{"compound": "hafnium titanium nitride (HfTi7N4)", "space_group": "Imm2", "method": "HISS", "calculated band gap [eV]": 0.00}
{"compound": "SrCa2Te3", "space_group": "Immm", "system": "(010) surface, 12.8 Å film", "method": "SevenNet-0 (machine-learned potential)", "specific surface energy [J m⁻²]": 0.24}
{"compound": "zinc cadmium mercury telluride (ZnCdHg2Te4)", "space_group": "P-42m", "method": "N12-SX", "calculated band gap [eV]": 0.73}
{"compound": "NiAs-type PtSn", "space_group": "P63/mmc", "system": "Zr_Sn center, 1 of 16 replaced", "method": "PBEsol", "substitution energy [eV]": -0.63}
{"compound": "intermetallic Co3AgCu3", "space_group": "R3m", "method": "PBEsol", "atomic volume [Å3/atom]": 11.8}
{"compound": "yttrium nickel boride (YNiB4)", "space_group": "I4/mmm", "system": "Al_B center (3-fold site), 1 of 16 replaced", "method": "LDA", "density of states N(E) averaged over approximately E_F ± 0.4 eV [states/eV per atom]": 0.270}
{"compound": "La2Sn2O7", "space_group": "Fd-3m", "system": "Hf substituting for Sn, 1 in 8", "method": "HSE06", "remark": "doubtful: it includes the strain energy of another functional's geometry", "substitution energy [eV]": -5.74}
{"compound": "Nb5Au", "space_group": "P-1", "method": "SevenNet-0 (machine-learned potential)", "remark": "doubtful: it relaxed to a cell whose proportions differ from the given one's by over 8%", "Voigt–Reuss–Hill shear modulus [GPa]": 15.29, "E_VRH [GPa]": 44.55, "ν_VRH": 0.457, "v_L (polycrystal) [km s⁻¹]": 4.396, "polycrystalline shear wave velocity [km s⁻¹]": 1.237, "elastic Debye temperature θ_D [K]": 159.3}
{"compound": "tantalum niobium carbide (TaNb2C3)", "space_group": "P4/nmm", "method": "PBEsol", "atomic volume [Å3/atom]": 11.0}
{"compound": "intermetallic Y6Ru5Ag", "system": "(001)-cut slab, approximately 7 Å thick, {110} in cubic notation, with iron replacing the outermost ruthenium", "method": "HSE06", "net magnetic moment μ [Bohr magnetons per atom]": 0.69}
{"compound": "intermetallic ZrTi2Fe3", "space_group": "P4/mmm", "system": "neutral V_Ti center, 54-atom supercell, referenced to the pure elements", "method": "PET-OMat-S (machine-learned potential)", "defect formation energy [eV]": 3.95}
{"compound": "cesium thallium antimonide (Cs2TlSb)", "space_group": "P21/m", "system": "(010) surface, film 4.7 angstroms in thickness", "method": "r2SCAN", "IP [eV]": 2.81}
{"compound": "HfP2O6ClF", "space_group": "P3m1", "method": "SCAN+rVV10", "atomic volume [Å3/atom]": 15.4}
{"compound": "copper bismuth oxide (CuBiO2)", "space_group": "C2/m", "system": "(010) surface, film 3.6 angstroms in thickness", "method": "HISS", "conduction band minimum below the vacuum level [eV]": 2.68}
{"compound": "intermetallic CrCo3", "space_group": "P63/mmc", "system": "neutral V_Co center, Co-rich limit, 24-atom supercell", "method": "PBEsol", "remark": "doubtful", "defect formation energy [eV]": 2.32}
{"compound": "intermetallic RhCo5Ni", "space_group": "R3m", "system": "(11-20) surface, film 5.0 angstroms in thickness", "method": "PBEsol", "mean nearest-neighbor separation [Å]": 2.366, "film thickness measured between the outermost atomic centers [Å]": 3.974, "minimum interatomic distance [Å]": 2.334}